DFT results

* an adlayer of CO on Al/Cu-terminated θ-CuAl2(101), 1.41 nm² cell: RPBE//rev-vdW-DF2 (remark: not checked against measurements; the surface itself rearranges) average E_ads at 8.5 adsorbates/nm², negative for exothermic adsorption -0.22 eV, average E_ads at 10.7 adsorbates/nm², negative for exothermic adsorption -0.18 eV, average E_ads at 12.8 adsorbates/nm², negative for exothermic adsorption -0.10 eV
* 1,3-cyclohexadiene overlayer on iridium(100), 1.86 nm² cell, chd: 1,3-cyclohexadiene: rev-vdW-DF2 (remark: not checked against measurements) average E_ads at 0.5 adsorbates/nm², negative for exothermic adsorption -3.01 eV, average E_ads at 1.1 adsorbates/nm², negative for exothermic adsorption -2.98 eV, average E_ads at 1.6 adsorbates/nm², negative for exothermic adsorption -2.95 eV, average E_ads at 2.1 adsorbates/nm², negative for exothermic adsorption -2.94 eV, average E_ads at 2.7 adsorbates/nm², negative for exothermic adsorption -2.85 eV
* an adlayer of iPr-dad on Al-terminated NiAl(100), 1.49 nm² cell, iPr-dad: 1,4-diisopropyl-1,4-diazabutadiene: RPBE//rev-vdW-DF2 (remark: not checked against measurements) average E_ads at 0.7 adsorbates/nm², negative for exothermic adsorption -2.08 eV, average E_ads at 1.3 adsorbates/nm², negative for exothermic adsorption -1.93 eV, average E_ads at 2.0 adsorbates/nm², negative for exothermic adsorption -1.16 eV
* 1,3-cyclohexadiene overlayer on rhodium(100), 1.82 nm² cell, chd: 1,3-cyclohexadiene: RPBE//rev-vdW-DF2 (remark: not checked against measurements; at best metastable in rev-vdW-DF2) average E_ads at 1.1 adsorbates/nm², negative for exothermic adsorption -1.00 eV
* adlayer of dmbd on Al/Ru-terminated RuAl(110), 1.01 nm² cell, dmbd: 2,3-dimethylbutadiene: rev-vdW-DF2 (remark: not checked against measurements) average E_ads at 1.0 adsorbates/nm², negative for exothermic adsorption -2.27 eV, average E_ads at 2.0 adsorbates/nm², negative for exothermic adsorption -1.87 eV, average E_ads at 3.0 adsorbates/nm², negative for exothermic adsorption -1.40 eV